Computed values

ordered W₀.₂₅Mo₀.₇₅ (P2/m) was studied in PBEsol, where its average volume per atom equals 15.4 Å3/atom.

Within HSE06, bismuth scandium oxide (BiScO₃) (P3m1) is found to have a calculated bandgap energy of 2.42 eV.

GeC5 (P3m1) (+2.4% biaxial strain in the (0001) plane) was studied in PBEsol, where its strain component in the direction normal to (0001) equals -0.500 %.

Within r²SCAN+D3(BJ), GeSn₂N₄ (P2₁/m) (+1.8% shear strain between [100] and [010]) is found to have an average electron effective mass of 0.15 m0.